DFT-r2SCAN gives a Ga atom (bonded to 5 O at 1.92 to 2.04 Å) in amorphous gallium zinc oxide with an atomic Ga:Zn ratio of 5:1 (pristine, quenched model 4) (remark: such values missed their lab check; a learned potential made the glass) a ⁷¹Ga QCC (C_Q) of 10.4 MHz and a quadrupolar asymmetry of 0.49.

DFT-r2SCAN predicts that a Ga atom (bonded to 4 O; 3.48 Å from the defect) at an O vacancy holding one H (charge -1; as H on metal; the missing O was bonded to 1 In and 2 Ga; nearest metals In at 1.9 Å, Ga at 2.0 Å, Ga at 2.8 Å, Ga at 3.5 Å and Ga at 3.6 Å) in amorphous indium gallium oxide with an atomic In:Ga ratio of 1:5 (remark: such values missed their lab check; a learned potential made the glass; it may ionize in a larger cell; metals trap two of the electrons, and in HSE06 such forms are almost never as stable as charge +1) has a ⁷¹Ga QCC (C_Q) of -16.6 MHz and a quadrupolar asymmetry of 0.57.